According to PBEsol+DMFT, Hf2NbCN [R3m] has a largest lasting moment of a d shell in the paramagnet of 0.095 μB, a largest instantaneous moment of a d shell of 1.693 μB and a mass enhancement of the quasiparticles of 1.057. According to r²SCAN, TiTa2Mo [F-43m] (in the TiV2Mo lattice) has a density of states within about 0.2 eV of the Fermi level of 1.163 states/eV per atom, a mean Fermi velocity of 5.599 10⁵ m/s, a Drude plasma energy (mean over directions) of 8.856 eV and a resistivity times mean free path, ρλ (mean over directions) of 4.137 10⁻¹⁶ Ω m². According to r²SCAN, Pb2SnS3 [Immm] (+1% biaxial strain in the (010) plane) has an energy relative to the unstrained cell of 2.388 meV/atom and a mean in-plane stress, positive in tension of 1.432 GPa. At the HSE level, Pb5Ge4Si3 [P3m1] shows a density of states within about 0.4 eV of the Fermi level of 0.225 states/eV per atom. According to GGA-PBEsol, AlGa2P2Sb [Cm] (remark: doubtful) has a mean electronic relative permittivity of 11.82 and a long-wavelength refractive index (mean over directions) of 3.438. At the MS0 level, ordered Ta0.5Nb0.5N [P-6] (in the TaWN2 lattice) shows a density of states within about 0.4 eV of the Fermi level of 0.148 states/eV per atom. According to PET-OMAD-S+D3(BJ) (machine-learned potential), BeCd2HgSe4 [Pmm2] has a volume of 24 Å³ per atom. According to ωB97X, Mg2OS [Pmmn] (external pressure of 4 GPa) has a calculated band gap of 9.4 eV.